Simulation summary

Within SevenNet-l3i5 (machine-learned potential), tetragonal PtCuTeS [I-4m2] is found to have a formation energy of 0.03 eV per atom.

V2Al5 [P4/mbm] was studied in PBEsol, where its formation energy equals -0.20 eV per atom.

Cd6Te4SSe [Cm] was studied in PBEsol, where its formation energy equals -0.43 eV per atom.

Within PBE, orthorhombic SrHfO3 [Imma] is found to have a formation energy of -3.33 eV per atom. Measurements on SrHfO3 (monoclinic) find a formation enthalpy of -1783.6 kJ/mol (298 K).

Within PBE, orthorhombic MoPt2 [Immm] (remark: doubtful: it includes the strain energy of another functional's geometry) is found to have a formation energy of -0.36 eV per atom.

Within r2SCAN, a 2D form of Al4In2Te3Se3 is found to have a formation energy of -0.60 eV per atom.

Hf2Ti6C5 [R-3m] was studied in SevenNet-l3i5 (machine-learned potential), where its formation energy equals -0.78 eV per atom.

A sheet of LuLaTe6 [Amm2] (1 layer) was studied in PBE+D3(BJ), where its formation energy equals -0.89 eV per atom.

Ti2SeS [P-6m2] was studied in r2SCAN, where its formation energy equals -1.41 eV per atom.

monoclinic InGa3O6 [Cm] was studied in PBE+D3(BJ) (remark: doubtful: it includes the strain energy of another functional's geometry), where its formation energy equals -1.79 eV per atom.

ReMoP2I2 [Pmc21] was studied in rev-vdW-DF2, where its formation energy equals -0.03 eV per atom.

Within MACE-MPA-0+D3(BJ) (machine-learned potential), a 2D form of rhombohedral BiSbSe2Te [R3m] (1-layer slab) is found to have a formation energy of -0.22 eV per atom.

Within PBE, mixed-valence perovskite CsAuCl3 is found to have a formation energy of -1.10 eV per atom.

Within SevenNet-l3i5+D3(BJ) (machine-learned potential), a sheet of WMoS4 [Pmmn] (1 layer) is found to have a formation energy of -0.90 eV per atom.

Within SevenNet-l3i5+D3(BJ) (machine-learned potential), Cs3RbO2 [R-3m] is found to have a formation energy of -1.08 eV per atom.

trigonal LaNdO3 [P3m1] was studied in LDA, where its formation energy equals -3.69 eV per atom.

monoclinic Ge2Sb2Se3S2 [Cm] was studied in MACE-MPA-0 (machine-learned potential), where its formation energy equals -0.20 eV per atom.

Within MS2, monoclinic Ga4TeSeS2 [Cm] (remark: doubtful: it includes the strain energy of another functional's geometry) is found to have a formation energy of -0.54 eV per atom.

Within PBEsol, monoclinic YSc2AlN4 [P2/m] is found to have a formation energy of -1.68 eV per atom.

Within LDA, monoclinic Ge4Bi3SbSe10 [Pm] (remark: doubtful: it includes the strain energy of another functional's geometry) is found to have a formation energy of -0.23 eV per atom.

In3GaSbP3 [R3m] was studied in PET-MAD-S 1.6 (machine-learned potential), where its formation energy equals -0.30 eV per atom.

Within PBEsol, trigonal CaCd2P2 [P-3m1] is found to have a formation energy of -0.59 eV per atom.

2H-BaMnO3 [P63/mmc] was studied in PBEsol (remark: not the ground state), where its formation energy equals -2.35 eV per atom.

Within PBEsol, tetragonal LaSi2NbO8 [I-4m2] is found to have a formation energy of -2.78 eV per atom.

Within SevenNet-0 (machine-learned potential), tetragonal RuPd2NiGe2 [P4/nmm] is found to have a formation energy of -0.40 eV per atom.

Within r2SCAN+D4, a sheet of LiOH [P4/nmm] (1 layer) (remark: doubtful: it includes the strain energy of another functional's geometry) is found to have a formation energy of -1.66 eV per atom.

Sr2HfTiO6 [P4/mbm] was studied in MACE-MPA-0 (machine-learned potential), where its formation energy equals -3.42 eV per atom.

trigonal MgGeN2 [P3m1] was studied in RPBE (remark: doubtful: it includes the strain energy of another functional's geometry), where its formation energy equals -0.29 eV per atom.

monoclinic WMoS3Se [Cm] was studied in PET-MAD-S 1.6 (machine-learned potential) (remark: doubtful: it includes the strain energy of another functional's geometry), where its formation energy equals -0.88 eV per atom.

Within PBE, trigonal AuCuSn2 [P-3m1] (remark: doubtful: it includes the strain energy of another functional's geometry) is found to have a formation energy of -0.11 eV per atom.

Within PBE, Cd8SSeTe6 [Pmm2] is found to have a formation energy of -0.48 eV per atom.

Within LDA, monoclinic Ta2WS6 [Cm] (remark: doubtful: it includes the strain energy of another functional's geometry) is found to have a formation energy of -1.16 eV per atom.